First-principles data

Crystal	Symmetry	Case	Functional	Result
Ta2NbS4	#6	-	r2SCAN	formation energy -1.20 eV/atom
Ca2PdCuP2	P-6m2	-1% biaxial strain in the (0001) plane	PET-OMAD-S (machine-learned potential)	volume 18.5 Å³/atom
ordered Hg0.6Cd0.4Te	#166	-	PBEsol	volume 27.2 Å³/atom
Ti5RuFe4	#123	+0.8% uniaxial strain parallel to [110]	SevenNet-0 (machine-learned potential)	energy relative to the unstrained cell 0.204 meV/atom; uniaxial stress, positive in tension 0.625 GPa